Computed values

Y7ScO12 (C2/c) (T = 300 K) was studied in r²SCAN, where its κL equals 9.7 W/(m K), its isotopically pure lattice thermal conductivity equals 9.8 W/(m K), its κL at 100 nm grain size equals 5.4 W/(m K), its lattice thermal diffusivity (D_lat) equals 4.3 mm²/s, its constant-volume heat capacity equals 2.29 MJ/(m³ K) and its heat-capacity-weighted phonon–phonon linewidth in per cent of frequency equals 1.5.
LiGaCl3 (Pnma) was studied in r²SCAN, where its √⟨u²⟩ per Cartesian component for Li at 0 K equals 0.120 Å, its √⟨u²⟩ per Cartesian component for Ga at 0 K equals 0.048 Å and its √⟨u²⟩ per Cartesian component for Cl at 0 K equals 0.065 Å.
Li2CaGeO4 (I-42m) (T = 600 K) was studied in r²SCAN, where its phonon frequency at which cumulative κ_lat reaches 50% of the total equals 107 cm⁻¹ and its phonon frequency at which cumulative κ_lat reaches 90% of the total equals 349 cm⁻¹.
Within r²SCAN, NaAsS2 (P21/c) is found to have a √⟨u²⟩ per Cartesian component for Na at 298 K of 0.161 Å, a √⟨u²⟩ per Cartesian component for As at 298 K of 0.136 Å and a √⟨u²⟩ per Cartesian component for S at 298 K of 0.142 Å.
Ba2CdS3 (Pnma) was studied in r²SCAN+rVV10, where its √⟨u²⟩ per Cartesian component for Ba at 0 K equals 0.040 Å, its √⟨u²⟩ per Cartesian component for Cd at 0 K equals 0.042 Å and its √⟨u²⟩ per Cartesian component for S at 0 K equals 0.055 Å.
BaCaCoN2 (C2/m) (at 300 K) was studied in r²SCAN, where its lattice contribution to the thermal conductivity parallel to a equals 6.0 W/(m K), its κ_lat (b axis) equals 5.0 W/(m K) and its lattice thermal conductivity κl in the c direction equals 4.4 W/(m K).
Electrons in the conduction band of rutile TiO2 (P42/mnm) was studied in r²SCAN + spin-orbit coupling, where its S (600 K, doping 1e+18 cm⁻³) equals -817 μV K⁻¹, its S (600 K, doping 1e+19 cm⁻³) equals -619 μV K⁻¹, its S (600 K, doping 1e+20 cm⁻³) equals -422 μV K⁻¹ and its S (600 K, doping 1e+21 cm⁻³) equals -230 μV K⁻¹.
LiSrAs (Pnma) was studied in HSE06 + spin-orbit coupling, where its undoped Seebeck coefficient at 900 K equals -63 μV K⁻¹.